Simulation summary

formula; case; theory; remark; result
amorphous GaZnO_x (Ga/Zn = 2/1); O atom (neighbours Ga at 1.88 Å (which has 4 O), Ga at 1.92 Å (4 O), Zn at 2.05 Å (4 O), Zn at 2.11 Å (4 O)), undefected host, quenched structure no. 6, broadening width 1 eV, energies corrected to reproduce the experimental peak in ZnO; r²SCAN with a full core hole; "not checked against measurements; a learned potential made the glass"; "X-ray absorption cross-section σ at O K-edge peak 1 of 2 1.23 Mb; O K-edge XAS peak cross-section (peak 2 of 2) 1.15 Mb"
hydroxylated (101) face of α-cristobalite SiO₂ with 4.9 OH nm⁻² present as single silanols; band of the torsion of OH bonded to Si (2 modes per cell) at the reacting site after the step O-H* + MoCl5 → O-MoCl4* + HCl, cell covering 1.6 square nanometres; rev-vdW-DF2; "not checked against measurements; the product may have lower forms; less sure, as it couples to atoms that were held"; IR intensity per cell from the dynamic dipole normal to the surface 6.3 km/mol
hydroxylated monoclinic HfO₂(1̄11) surface with terminal and bridging OH densities of 2.3 and 2.3 nm⁻², respectively; reaction Cr(CO)6 → Cr(CO)5* + CO (neutral ligand's displacement), cell cross-section 1.31 nm² parallel to the surface; ωB97M-V//r²SCAN+rVV10; "not checked against measurements; a more strongly bound state lies off this path; the barrier may be largely the molecule's release from another site"; "barrier height referenced to the adsorbed state 1.46 eV; energetic span of the reaction path, desorption included (largest rise from any state to a later one) 1.46 eV"
wurtzite GaN; manganese–beryllium complex (Mn_Ga–Beᵢ), charge +1, spin 5/2, about Cs symmetry, nucleus: Ga with 4 N at 1.91 to 2.00 Å and 1 Be at 2.61 Å, 3.49 Å from the atom with the most spin, mean of 2 alike; hybrid DFT (HSE06); the isotropic part lacks core polarization; "gallium-69 contact hyperfine constant 6.10 MHz; anisotropic part (A∥ − a_iso)/2 of the ⁶⁹Ga hyperfine interaction 0.61 MHz"
a-In-Sn-O (In:Sn = 5:1) containing an H_i defect; N = 155 atoms, sample 3, EF − E_CBM = 0, with respect to ½H₂; HSE06 (relaxed in HSE06); "a learned potential made the glass; not checked against measurements; includes a lasting rearrangement of the glass"; formation energy of a hydroxyl with two nearby trapped electrons at the most stable site in charge state -1 -0.06 eV
adsorbed ethanol on the bare (101̄0) surface of ruthenium; intact molecule, surface coverage 1.09 nm^-2; r²SCAN+rVV10; -; "energy cost of deforming the surface to its adsorbed geometry 0.02 eV; E_def(adsorbate) 0.08 eV; interaction energy of the strained adsorbate and surface in the distortion/interaction analysis -1.34 eV; change in nonlocal dispersion energy on adsorption -0.35 eV"
reaction NiCp(NO)* → Ni(NO)* + (Cp)* on Ni/Si-terminated NiSi(111) precovered with 5.2 CH3 per nm²; 1.16 nm² of surface per periodic cell; harmonic transition-state theory on RPBE//rev-vdW-DF2; "the layer rearranges into a higher form than its reference, and a lower one may exist; a lower path may have been missed; may be too fast, as any rise to the separated fragments isn't counted"; log10(reaction probability per collision from the gas) at 300 °C, site blocking by the layer ignored -30.4
gaseous NbF4(NHMe); name: tetrafluoro(methylamido)niobium; CCSD(T)//ωB97X-D3(BJ); "not checked against measurements; the ion is at best metastable"; adiabatic ionisation energy 9.39 eV
amorphous In-Ga-Zn-O (In:Ga:Zn = 2:3:1); O atom (bonded to 1 In and 2 Ga at 1.82 to 2.38 Å), defect-free, melt-quenched sample 4; r²SCAN with semicore states; "such values missed their lab check; a learned potential made the glass"; ¹⁷O quadrupole coupling C_Q (eQV_zz/h) 5.43 MHz
first transition state in the aqueous cleavage of the Si-H bond of Si(OSiH3)(SiH3)2-H (a cluster model of silicon's native oxide) by OH⁻ with N(CH3)4⁺; "3 further explicit waters, etchant at 1 mol/L, its parts already together, associative path; at this point: Si-O forms and H transfer"; ωB97M-V/SMD//B3LYP-D4; -; "Wiberg bond index of the Si–H bond to the leaving group 0.92; net atomic charge of the silicon centre from intrinsic atomic orbitals 0.66 e; IAO charge q(H) of the leaving atom -0.14 e; Wiberg bond index (WBI) for the incipient Si–O bond 0.13"
bare Nb(110); ordered monolayer of the amine C4H11N (R-NH2 → RNH2*, R = butyl), 3.72 molecules per nm², 2 per cell; rev-vdW-DF2; this kind of calculation missed its lab check; SAM thickness (uncoated surface's top atom to molecules' top atom, H atoms excluded) 5.5 Å
(2×1)-reconstructed Si₀.₅Ge₀.₅(100) surface with each dimer atom capped by a single hydrogen atom; reaction Si-H* + Sn(NMe2)4 → Si-Sn(NMe2)3* + HNMe2 (ligand exchange on a hydrogen-ended surface), cell cross-section 1.22 nm² parallel to the surface; HSE06-D3(BJ)//r²SCAN+rVV10; "not checked against measurements; includes a rearrangement after desorption; one random arrangement of the alloy"; energy cost of desorbing the gaseous product from the surface -0.20 eV
HF/F-covered γ-TiAl(110) (Al-terminated, 21.2 F/nm²); 1.37 nm² of surface per periodic cell; RPBE//rev-vdW-DF2; "the same calculation in rev-vdW-DF2 missed its lab check on clean surfaces; the surface itself rearranges; an adsorbed state may be short-lived; the layer has a lower arrangement that the search missed; may include a further rebuilding of the surface; the layer is metastable"; adsorption energy, with more negative values meaning stronger binding -0.20 eV
β-Si3N4(0001) with 6.0 NH2 and 6.0 NH per nm²; "band of the symmetric Si-N stretch of NH bonded to two Si (mixed with the antisymmetric Si-O stretch of O bonded to C and Si; the lower in wavenumber of 2 such; one mode per cell) at the reacting site after the step N-H* + Si(nPr)(OMe)3 → N-Si(nPr)(OMe)2* + MeOH, 1.5 nm² cell"; rev-vdW-DF2; "not checked against measurements; the product may have lower forms"; IR intensity per cell from the dynamic dipole normal to the surface 9.2 km/mol
the reaction H2O* + O* → 2 OH* on Si-terminated HfSi(210) (axes b < c < a); -; rev-vdW-DF2; this method missed its lab check; barrier height from the separately adsorbed reactants 0.46 eV
bare NiAl(110); ordered monolayer of the phosphonic acid C10H6F17O3P (R-PO(OH)2 → RPO3* + H2, R = 1H,1H,2H,2H-perfluorodecyl), 2.47 molecules per nm², 2 per cell; optB88-vdW on rev-vdW-DF2 geometries; not checked against measurements; energy change per molecule on reaction of the gas with the uncoated surface (negative if energy is released) -3.40 eV
amorphous In-Ga-Zn-O (In:Ga:Zn = 1:3:2); "Zn atom (bonded to 4 O; 2.63 Å from the defect) at interstitial H (charge +1; as a hydroxyl; nearest metals Zn at 2.2 Å, Zn at 2.4 Å, In at 2.6 Å, Zn at 2.6 Å and Ga at 2.9 Å)"; HSE06 on r²SCAN geometries; "such values missed their lab check; a learned potential made the glass"; nuclear quadrupole coupling constant C_Q of ⁶⁷Zn 35.6 MHz
reaction Ti(N(CH3)2)3(Cp)* → Ti(CH3NCH2)(N(CH3)2)2(Cp)* + H* on Si/Ti-terminated C54-TiSi2(131) (axes a < b < c); -; r²SCAN+rVV10//rev-vdW-DF2; "the same calculation in rev-vdW-DF2 missed its lab check; the barrier may be too low, as DFT didn't follow the whole path"; transition-state energy relative to the gas-phase reactant -1.01 eV
Ge(100)-(2×1) with the dangling bond of every dimer atom saturated by one H; "C atom (in C9H17N2Zr; bonded to 3 H and N; one of 4 alike) of the adsorbed product of the step Ge-H* + ZrCp(NMe2)3 → Ge-Zr(C5H5)(NMe2)2* + HNMe2, at a coverage of 0.78/nm²"; HSE06 ΔSCF on r²SCAN+rVV10 geometries; "not checked against measurements; the product may have lower forms"; C 1s CLS w.r.t. C coordinated to 3 H and 1 N in the free CpZr(NMe2)3 molecule -0.31 eV
one argon atom introduced into the amorphous Ti₃₅Al₁₅N₅₀ structure; in one cell, at the most stable site, with nearby atoms N 2.80, Al 2.87, N 3.03, N 3.04, Al 3.06, N 3.09, Al 3.11, Ti 3.14, N 3.15, N 3.17, Ti 3.32, Ti 3.43, Ti 3.74, Ti 4.02 Å away; DFT (r2SCAN); "a most stable site has a host atom moved to another place, and a lower one may have been missed; a learned potential made the glass"; "q_Bader(Ar) -0.09 e; approximate volume change per added Ar atom 2.7 Å^3; largest displacement of any host atom (here N) 3.48 Å"
a free-standing (111) film of 6 cation layers cut from monoclinic (P21/c) ZrO2; bare, doped with 1 Sr for Zr and 1 O vacancy per 49 Å² cell, dopants in the second cation layer; r²SCAN on r²SCAN+rVV10 geometries; "the same calculation in r2SCAN+rVV10 missed its lab check; includes a lasting rearrangement of the host"; segregation energy relative to the film midplane, with E_seg < 0 meaning segregation is favourable -1.146 eV per Sr
amorphous InZnO_x (In/Zn = 1/1); O atom (neighbours In at 2.01 Å (which has 4 O), In at 2.07 Å (6 O), In at 2.10 Å (6 O)), defect-free, melt-quenched sample 7; DFT (r2SCAN); "not checked against measurements; a learned potential made the glass"; initial-state O 1s core-level binding energy shift relative to the O average in the defect-free film -0.12 eV
clean RuAl(110); "C atom (bonded to 3 C and Ru; C-C 1.41 to 1.49 Å, C-Ru 2.28 Å) of intact adsorbed (2,4-dimethylpentadienyl)(ethylcyclopentadienyl)ruthenium, at a coverage of 1.00/nm²"; RPBE ΔSCF on r²SCAN+rVV10 geometries; "its lab check passed, but had no case like this; partly dissociated, with a bond stretched by over 18%"; C 1s binding energy (referenced to the Fermi level, calibrated to one measured line) 284.72 eV
clean TiN(100); "C atom (bonded to 3 H and Zn; one of 2 alike) of intact adsorbed ZnMe2, at a coverage of 0.86/nm²"; r²SCAN ΔSCF on r²SCAN+rVV10 geometries; "its lab check passed, but had no case like this; the hole is probably overscreened in this small cell"; C 1s binding energy (referenced to the Fermi level, calibrated to one measured line) 284.47 eV